DFT results

trigonal Cd$_{3}$S$_{2}$Se(11$\bar{2}$0) surface (space group P$\bar{3}$m1), thickness t = 7.7 Å; r2SCAN meta-GGA; average nearest-neighbor distance ⟨d$_{NN}$⟩: 2.576 Å; slab thickness between the outermost nuclei: 6.406 Å; minimum nearest-neighbour distance: 2.536 Å
Sc2Sb2SeTe5 (space group Cm), sheet, 1 layer; PBE+D3(BJ); average nearest-neighbor distance ⟨d$_{NN}$⟩: 2.883 Å; thickness d from the bottommost to the topmost atom: 7.374 Å; length of lattice vector a: 3.899 Å; cell length b: 13.79 Å
AlTa, (110) film, roughly 12 Å in thickness, a {100} face of the cubic parent, outermost aluminum substituted with cobalt; GGA-PBEsol; average nearest-neighbor distance ⟨d$_{NN}$⟩: 2.635 Å; thickness d from the bottommost to the topmost atom: 9.756 Å; d$_{NN}$ between a substituted site and the rest of the film: 2.461 Å
orthorhombic Ta$_{2}$O$_{5}$(010) surface (space group Cmmm), thickness t = 6.5 Å; GGA-PBEsol; average nearest-neighbor distance ⟨d$_{NN}$⟩: 1.923 Å; slab thickness between the outermost nuclei: 4.517 Å; minimum nearest-neighbour distance: 1.875 Å